DFT results

We ran r²SCAN on Se on As's site at the As core of the 30° Shockley partial in GaAs (space group F-43m) (Burgers vector 1/6⟨112⟩, line along ⟨110⟩, glide plane (111), core structure: glide set, with its core atoms paired along the line, one defect per 16.0 Å of line) (remark: this method missed its lab check in Si; includes the potential of a charged line, which depends on the cell) and found that its binding energy to the dislocation (positive = attractive) for a mid-gap Fermi level, charge state -1 at the core and +1 in the bulk is 0.70 eV and its binding energy to the dislocation in charge state +1 (positive = attractive) is -0.03 eV.

When substitutional Ga on the P site at the In-core 90° Shockley partial in InP (space group F4̄3m) (Burgers vector 1/6⟨112⟩, line along ⟨110⟩, glide plane (111), core structure: glide set, with the double-period reconstruction, one defect per 16.7 Å of line) is calculated with HSE06 on r²SCAN geometries (remark: the same calculation in r2SCAN missed its lab check in Si; includes the potential of a charged line, which depends on the cell), the binding energy of the defect to the dislocation, positive for attraction, Fermi level 64% of the way from VBM to CBM, charge state +2 at the core vs -1 in the bulk is 1.80 eV.

When P dopant on the Si sublattice at the C-core Lomer dislocation (pure edge) in SiC (space group F4̄3m) (Burgers vector 1/2⟨110⟩, line along ⟨110⟩, glide plane (001), core structure: 5/7 ring, one defect per 12.3 Å of line) is calculated with dielectric-dependent r²SCAN hybrid on r²SCAN geometries (remark: the same calculation in r2SCAN missed its lab check in Si; the crystal between the cell's cores is strongly sheared), the binding energy to the dislocation in charge state +1 (positive = attractive) is 0.67 eV.

When substitutional Mg on the Al site at a perfect basal ⟨a⟩ screw dislocation in AlN (space group P6₃mc) (Burgers vector 1/3⟨11-20⟩, line along ⟨11-20⟩, core structure: shuffle set, in the middle of a six-membered ring, one defect per 12.4 Å of line) is calculated with r²SCAN (remark: this method missed its lab check in Si), the binding energy to the dislocation in charge state -1 (positive = attractive) is 0.92 eV and the binding energy to the dislocation in charge state 0 (positive = attractive) is 1.39 eV.

When In_Ga at the Ga core of the 30° Shockley partial dislocation in GaP (space group F4̄3m) (Burgers vector 1/6⟨112⟩, line along ⟨110⟩, glide plane (111), core structure: glide set, with its core atoms paired along the line, one defect per 15.4 Å of line) is calculated with dielectric-dependent r²SCAN hybrid on r²SCAN geometries (remark: the same calculation in r2SCAN missed its lab check in Si), the binding energy to the dislocation in charge state 0 (positive = attractive) is 0.24 eV.

We ran r²SCAN on Mg_Al at the Al core of the 30° Shockley partial dislocation in AlSb (space group F4̄3m) (Burgers vector 1/6⟨112⟩, line along ⟨110⟩, glide plane (111), core structure: glide set, with its core atoms paired along the line, one defect per 17.5 Å of line) (remark: this method missed its lab check in Si; includes the potential of a charged line, which depends on the cell) and found that its binding energy to the dislocation in charge state -1 (positive = attractive) is 0.14 eV.

When Mn on Ge's site at the 30° Shockley partial in Ge (space group Fd-3m) (Burgers vector 1/6⟨112⟩, line along ⟨110⟩, glide plane (111), core structure: glide set, with its core atoms paired along the line, one defect per 16.1 Å of line) is calculated with HSE06 on r²SCAN geometries (remark: the same calculation in r2SCAN missed its lab check in Si; an electronic state is unsure), the dislocation binding energy for a Fermi level 0.11 eV above the valence band maximum, positive if attractive is 0.96 eV and the dislocation binding energy for a Fermi level 0.61 eV above the valence band maximum, positive if attractive is 0.74 eV.

When Fe_Ga at the Ga core of the 30° Shockley partial dislocation in GaSb (space group F4̄3m) (Burgers vector 1/6⟨112⟩, line along ⟨110⟩, glide plane (111), core structure: glide set, with its core atoms paired along the line, one defect per 17.3 Å of line) is calculated with r²SCAN (remark: this method missed its lab check in Si; includes the potential of a charged line, which depends on the cell), the dislocation binding energy for a Fermi level 0.09 eV above the valence band maximum, positive if attractive is 0.15 eV and the dislocation binding energy for a Fermi level 0.36 eV above the valence band maximum, positive if attractive is 0.14 eV.

When S on Si's site at the perfect screw dislocation in Si (space group Fd-3m) (Burgers vector 1/2⟨110⟩, line along ⟨110⟩, core structure: glide set, reconstructed with a double period, one defect per 15.4 Å of line) is calculated with dielectric-dependent r²SCAN hybrid on r²SCAN geometries (remark: the same calculation in r2SCAN missed its lab check; the clean core has a lower form, which was corrected for), the binding energy to the dislocation (positive = attractive) for a mid-gap Fermi level, charge state 0 at the core and +1 in the bulk is 1.40 eV.

We ran RPBE on PBEsol geometries on interstitial B at the 1/2⟨111⟩ edge dislocation in Nb (space group Im-3m) (Burgers vector 1/2⟨111⟩, line along ⟨112⟩, glide plane (110), one defect per 8.0 Å of line) (remark: the same calculation in r2SCAN missed its lab check in other metals) and found that its binding energy to the dislocation (positive = attractive) is 0.82 eV.

When substitutional Mn on the Ga site at a perfect basal ⟨a⟩ screw dislocation in GaN (space group P6₃mc) (Burgers vector 1/3⟨11-20⟩, line along ⟨11-20⟩, core structure: shuffle set, in the middle of a six-membered ring, one defect per 12.7 Å of line) is calculated with dielectric-dependent r²SCAN hybrid on r²SCAN geometries (remark: the same calculation in r2SCAN missed its lab check in Si), the binding energy to the dislocation in charge state 0 (positive = attractive) is 1.29 eV.

When substitutional Sc (Pd site) at the 1/2⟨110⟩ dislocation of edge character in Pd (space group Fm3̄m) (slip vector 1/2⟨110⟩ on (111), line sense along ⟨112⟩, one defect per 9.5 Å of dislocation length) is calculated with PBEsol (remark: the same calculation in r2SCAN missed its lab check in other metals), the binding energy to the dislocation (positive = attractive) is 0.21 eV.